Computed values

3C-silicon carbide (F4̄3m), gadolinium on the silicon site (GdSi), charge state -1, free-carrier scattering neglected; PBEsol (partly with r²SCAN force constants) + T-matrix and Boltzmann transport (remark: the same calculation in r2SCAN missed its lab check on dopants that give free carriers; the defect's scattering is probably a little low; rough, as it's largely extrapolated to long waves; from a small supercell, whose images affect the defect strongly); lattice thermal conductivity at 300 K for a defect concentration of 1 × 10²¹ cm⁻³: 43.7 W/mK
BN (F-43m), Sb on B's site, neutral, 1e20 defects/cm³; r²SCAN + T-matrix and Boltzmann transport (remark: this method missed its lab check); lattice thermal conductivity at 300 K with defect scattering from the mass difference only: 328 W/mK; lattice thermal conductivity κL at 300 K including only the force-constant perturbation of the defect: 294 W/mK
zinc-blende gallium arsenide, bismuth on the gallium site (BiGa), neutral charge state; HSE06 (partly with r²SCAN force constants) + T-matrix and Boltzmann transport (remark: the same calculation in r2SCAN missed its lab check; from a small supercell, whose images affect the defect strongly); phonon thermal conductivity at 300 K and a defect density of 1 × 10¹⁷ cm⁻³: 45.9 W/mK; κ_lat(300 K) at a defect concentration of 1×10¹⁸ cm⁻³: 43.8 W/mK; lattice thermal conductivity at 300 K for a defect concentration of 1 × 10¹⁹ cm⁻³: 35.5 W/mK; phononic thermal conductivity at 300 K with 1 × 10²⁰ defects per cubic centimeter: 19.7 W/mK; lattice thermal conductivity at 300 K for a defect concentration of 1 × 10²¹ cm⁻³: 6.90 W/mK
α-aluminum oxide, carbon on the oxygen site (CO), orientationally averaged, 1×10²⁰ cm⁻³ defects in the +4 charge state, C displaced on relaxation into an interstitial–vacancy-like pair, without phonon–carrier scattering; HSE06 (partly with r²SCAN force constants) + T-matrix and Boltzmann transport (remark: the same calculation in r2SCAN missed its lab check on dopants that give free carriers; the defect's scattering is probably a little low); lattice thermal conductivity κL at 300 K including only the force-constant perturbation of the defect: 24.3 W/mK
C (Fd-3m), Li on C's site, charge +1, 2 unpaired electrons, Li relaxed off the site, no free-carrier scattering; r²SCAN + T-matrix and Boltzmann transport (remark: this method missed its lab check on dopants that give free carriers; leaves out scattering by the defect's spin or reorientation; rough, as an atom is too loosely held to be harmonic); phonon thermal conductivity at 300 K and a defect density of 1 × 10¹⁷ cm⁻³: 2330 W/mK; κ_lat(300 K) at a defect concentration of 1×10¹⁸ cm⁻³: 2200 W/mK; lattice thermal conductivity at 300 K for a defect concentration of 1 × 10¹⁹ cm⁻³: 1560 W/mK; phononic thermal conductivity at 300 K with 1 × 10²⁰ defects per cubic centimeter: 643 W/mK; lattice thermal conductivity at 300 K for a defect concentration of 1 × 10²¹ cm⁻³: 216 W/mK
ZnInGaO4 (R3m), Zr on In's site, ordered model, charge +1, no free-carrier scattering, 1e20 defects/cm³, averaged over directions; PBEsol (partly with r²SCAN force constants) + T-matrix and Boltzmann transport (remark: the same calculation in r2SCAN missed its lab check on dopants that give free carriers; the defect's scattering is probably a little low; the change in the bonds probably reaches beyond the atoms calculated; the real, disordered material conducts heat much less well); phonon thermal conductivity kph at 300 K for a Casimir length of 20 nm: 5.21 W/mK; phonon thermal conductivity kph at 300 K for a Casimir length of 100 nm: 9.25 W/mK; phonon thermal conductivity kph at 300 K for a Casimir length of 1000 nm: 15.7 W/mK
alpha-gallium(III) oxide (R3̄c), arsenic on the gallium site (AsGa), +2 charge state, 1 × 10²⁰ defects per cm³, excluding scattering by free carriers, isotropic average; HSE06 (partly with r²SCAN force constants) + T-matrix and Boltzmann transport (remark: the same calculation in r2SCAN missed its lab check on dopants that give free carriers; the defect's scattering is probably a little low); phonon thermal conductivity kph at 300 K for a Casimir length of 20 nm: 5.37 W/mK; phonon thermal conductivity kph at 300 K for a Casimir length of 100 nm: 8.09 W/mK; phonon thermal conductivity kph at 300 K for a Casimir length of 1000 nm: 11.7 W/mK
wurtzite aluminum nitride (P6₃mc), nitrogen monovacancy (V_N), charge state +1, free-carrier scattering neglected, directionally averaged; r²SCAN + T-matrix and Boltzmann transport (remark: this method missed its lab check on dopants that give free carriers; the defect's scattering is probably a little low; a lower structure may have been missed; this charge state may not be the stable one); phonon thermal conductivity at 300 K and a defect density of 1 × 10¹⁷ cm⁻³: 344 W/mK; κ_lat(300 K) at a defect concentration of 1×10¹⁸ cm⁻³: 339 W/mK; lattice thermal conductivity at 300 K for a defect concentration of 1 × 10¹⁹ cm⁻³: 302 W/mK; phononic thermal conductivity at 300 K with 1 × 10²⁰ defects per cubic centimeter: 184 W/mK; lattice thermal conductivity at 300 K for a defect concentration of 1 × 10²¹ cm⁻³: 72.8 W/mK
silicon-I, substitutional tin atom (SnSi), neutral charge state; r²SCAN + T-matrix and Boltzmann transport (remark: this method missed its lab check); phonon thermal conductivity at 300 K and a defect density of 1 × 10¹⁷ cm⁻³: 164 W/mK; κ_lat(300 K) at a defect concentration of 1×10¹⁸ cm⁻³: 158 W/mK; lattice thermal conductivity at 300 K for a defect concentration of 1 × 10¹⁹ cm⁻³: 133 W/mK; phononic thermal conductivity at 300 K with 1 × 10²⁰ defects per cubic centimeter: 75.4 W/mK; lattice thermal conductivity at 300 K for a defect concentration of 1 × 10²¹ cm⁻³: 25.7 W/mK
zinc-blende gallium phosphide, copper interstitial (Cuᵢ), charge state +1, free-carrier scattering neglected; HSE06 (partly with r²SCAN force constants) + T-matrix and Boltzmann transport (remark: the same calculation in r2SCAN missed its lab check on dopants that give free carriers; the defect's scattering is probably a little low; may not be converged in the phonon mesh); phonon thermal conductivity at 300 K and a defect density of 1 × 10¹⁷ cm⁻³: 112 W/mK; κ_lat(300 K) at a defect concentration of 1×10¹⁸ cm⁻³: 102 W/mK; lattice thermal conductivity at 300 K for a defect concentration of 1 × 10¹⁹ cm⁻³: 72.8 W/mK; phononic thermal conductivity at 300 K with 1 × 10²⁰ defects per cubic centimeter: 38.5 W/mK; lattice thermal conductivity at 300 K for a defect concentration of 1 × 10²¹ cm⁻³: 18.1 W/mK
wurtzite beryllium oxide, magnesium on the beryllium site (MgBe), -2 charge state, 1 × 10²⁰ defects per cm³, excluding phonon scattering by free carriers; r²SCAN + T-matrix and Boltzmann transport (remark: this method missed its lab check on dopants that give free carriers; the defect's scattering is probably a little low); 300 K lattice thermal conductivity k⊥c: 81.9 W/mK; lattice contribution to the thermal conductivity in the c direction at 300 K: 96.7 W/mK
cubic aluminum arsenide, oxygen interstitial (Oᵢ), neutral defects at 1e20 cm⁻³; r²SCAN + T-matrix and Boltzmann transport (remark: this method missed its lab check; rough, as an atom is too loosely held to be harmonic); phonon thermal conductivity kph at 300 K for a Casimir length of 20 nm: 7.39 W/mK; phonon thermal conductivity kph at 300 K for a Casimir length of 100 nm: 16.2 W/mK; phonon thermal conductivity kph at 300 K for a Casimir length of 1000 nm: 30.2 W/mK
wurtzite gallium nitride (P6₃mc), sulfur on the nitrogen site (SN), +1 charge state, 1 × 10²⁰ defects per cm³, excluding phonon scattering by free carriers; PBEsol (partly with r²SCAN force constants) + T-matrix and Boltzmann transport (remark: the same calculation in r2SCAN missed its lab check on dopants that give free carriers; the defect's scattering is probably a little low); 300 K lattice thermal conductivity k⊥c: 151 W/mK; lattice contribution to the thermal conductivity in the c direction at 300 K: 149 W/mK